Computed values

1. ThPa3NbV4Si3O28 (P1): r2SCAN meta-GGA crystallographic density Dx 3.82 g/cm^3, energy above the lowest-energy combination of other phases 48 meV/atom, E_coh per atom 6.69 eV per atom
2. monoclinic GeSiB5 (C2, No. 5): r2SCAN meta-GGA crystallographic density Dx 3.41 g/cm^3, energy above the lowest-energy combination of other phases 40 meV/atom, E_coh per atom 5.61 eV per atom